Computed values

La₃Mg₇Pt₄ in C2/m, #12 | r2SCAN meta-GGA | free-carrier plasma energy without interband screening: 3.33 eV | lowest bare plasma energy over all polarisations: 2.39 eV | lowest volume plasmon energy Ep: 12.16 eV | LSPR quality factor −ε′/ε″ (λ = 633 nm): 0.63 | solar energy absorption of an opaque layer: 36 % | daylight transmittance of a 10 nm film: 33 %
YO in Fddd | r2SCAN meta-GGA | elastic stiffness C44: 35.1 GPa | elastic stiffness C55: 45.8 GPa | elastic stiffness C66: 54.4 GPa
KSmMgCl₆ in P3̄1c, #163 | r2SCAN+rVV10 | CBM effective mass: 2.80 m0
Ba₂TaAs₃ in Cmcm, #63 | r2SCAN+rVV10 | plasma frequency: 2.01 eV | root-mean-square Fermi velocity: 3.72 ×10⁵ m/s | product of resistivity and mean free path: 52.8 ×10⁻¹⁶ Ω m² | min. plasma freq.: 1.10 eV | maximum Drude plasma frequency: 3.05 eV | ρλ product along the best axis: 29.5 ×10⁻¹⁶ Ω m²